Simulation summary

Task: estimate the PBEsol result for a neutral P vacancy in In2PAs (space group P3m1) (36-atom cell, from the pure elements) (remark: doubtful).
Answer: formation energy 2.22 eV

Q: What does r²SCAN give for the neutral Se vacancy (site 5 of 5) in trigonal Pt<sub>3</sub>TeSe<sub>5</sub> (space group P3m1) (36-atom supercell, elemental reference states) (remark: doubtful: it includes the strain energy of another functional's geometry)?
A: The formation energy is 1.76 eV.

Q: What does PBEsol give for neutral antisite Bi on the Sb sublattice in rhombohedral La<sub>2</sub>SbBi (space group R-3m) (28-atom supercell, elemental reference states)?
A: The formation energy is 0.39 eV.

Task: estimate the SCAN result for the neutral Ce vacancy in ceria (cerium dioxide) (24-atom simulation cell, Ce-rich chemical potentials) (remark: doubtful: it includes the strain energy of another functional's geometry).
Answer: formation energy 18.29 eV

Q: What does r²SCAN give for a neutral interstitial Cu atom in trigonal InGaNAs (space group P3m1) (36-atom supercell, elemental reference states)?
A: The formation energy is 1.75 eV.

Task: estimate the MACE-MPA-0 (machine-learned potential) result for neutral antisite Pt on the Ga sublattice (4-fold site) in rhombohedral PtZnGa<sub>2</sub>Al<sub>2</sub> (space group R3m) (24-atom supercell, elemental reference states).
Answer: formation energy -0.62 eV

Task: estimate the PW91 result for a neutral Si vacancy (site 1 of 3) in MoSi3C4 (space group P3m1) (32-atom cell, from the pure elements) (remark: doubtful: it includes the strain energy of another functional's geometry).
Answer: formation energy 4.77 eV

Task: estimate the PET-OMat-S+D3(BJ) (machine-learned potential) result for the neutral Sb vacancy (site 4 of 4) in a sheet of Sb<sub>4</sub>AsTe<sub>4</sub>Br (20-atom supercell, elemental reference states).
Answer: formation energy 1.01 eV

Q: What does SevenNet-l3i5+D3(BJ) (machine-learned potential) give for a neutral interstitial O atom in monoclinic Al<sub>3</sub>PAsSb (space group Cm) (36-atom supercell, elemental reference states)?
A: The formation energy is -2.06 eV.

Task: estimate the PBEsol result for neutral antisite Ga on the Al sublattice (4-fold site) in trigonal Ga<sub>2</sub>Al<sub>2</sub>N<sub>3</sub>As (space group P3m1) (32-atom supercell, elemental reference states) (remark: doubtful: it includes the strain energy of another functional's geometry).
Answer: formation energy 1.53 eV

Q: What does LDA give for a neutral H interstitial in W2Se3Te (space group P3m1) (24-atom cell, from the pure elements) (remark: doubtful: it includes the strain energy of another functional's geometry)?
A: The formation energy is 0.87 eV.

Task: estimate the MACE-MPA-0 (machine-learned potential) result for a neutral Si vacancy in GeSiO4 (space group P-421m) (24-atom cell, from the pure elements).
Answer: formation energy 13.56 eV

Q: What does PBE give for a neutral Ta interstitial in orthorhombic Hf<sub>2</sub>ZrTaO<sub>8</sub> (space group Amm2) (24-atom supercell, elemental reference states) (remark: doubtful: it includes the strain energy of another functional's geometry)?
A: The formation energy is 5.40 eV.

Task: estimate the rev-vdW-DF2 result for neutral antisite Ge on the Sb sublattice (next to 3 Sb and 3 Te) in rhombohedral GeSb<sub>2</sub>Se<sub>2</sub>Te<sub>2</sub> (space group R3m) (28-atom supercell, elemental reference states).
Answer: formation energy 0.12 eV

Q: What does LDA give for a neutral N interstitial in monoclinic Zr<sub>4</sub>CN<sub>3</sub> (space group C2/m) (32-atom supercell, elemental reference states) (remark: doubtful: it includes the strain energy of another functional's geometry)?
A: The formation energy is 0.94 eV.

Task: estimate the LDA result for the neutral P vacancy (next to 2 Al and 2 In) in orthorhombic In<sub>2</sub>AlP<sub>2</sub>Sb (space group Imm2) (30-atom supercell, elemental reference states).
Answer: formation energy 2.97 eV

Task: estimate the PBE result for the neutral Mo vacancy (site 2 of 2) in trigonal ordered W<sub>0.5</sub>Mo<sub>0.5</sub>N (space group P3m1) (32-atom supercell, elemental reference states).
Answer: formation energy 0.22 eV

Q: What does r2SCAN+D3(BJ) give for the neutral Se vacancy (site 1 of 2) in monoclinic ordered HfS<sub>0.5</sub>SeTe<sub>0.5</sub> (space group Pm) (24-atom supercell, elemental reference states)?
A: The formation energy is 3.79 eV.

Task: estimate the PET-OMat-S (machine-learned potential) result for a neutral Se-on-S antisite (next to 3 Mo) in TaMoS2Se2 (space group P3m1) (24-atom cell, from the pure elements) (remark: doubtful: it includes the strain energy of another functional's geometry).
Answer: formation energy 0.31 eV

Q: What does PBEsol give for the neutral O vacancy (6-fold site) in monoclinic ordered Na<sub>0.5</sub>Li<sub>0.5</sub>AlO<sub>2</sub> (space group C2/m) (32-atom supercell, elemental reference states)?
A: The formation energy is 6.86 eV.

Q: What does TPSS give for a neutral As vacancy in Al5P3As2 (space group I-4m2) (50-atom cell, from the pure elements) (remark: doubtful: it includes the strain energy of another functional's geometry)?
A: The formation energy is 3.73 eV.

Q: What does PBEsol give for a neutral Ge vacancy (next to 4 Si) in SnSi5C4Ge2 (space group P1) (24-atom cell, from the pure elements)?
A: The formation energy is 0.05 eV.

Q: What does MEAM (force field) give for a neutral vacancy in beta-cobalt (27-atom supercell, elemental reference states)?
A: The formation energy is 1.49 eV.
When Co (fcc, Fm-3m) is measured, the vacancy formation energy is 1.25 eV (polycrystal, 833 to 1333 K, inferred from quenched-in internal friction, attribution to single vacancies uncertain, quenching).

Task: estimate the r2SCAN+D3(BJ)-ATM result for a neutral interstitial Cu atom in B1 calcium telluride (32-atom simulation cell, Te-rich chemical potentials).
Answer: formation energy 1.96 eV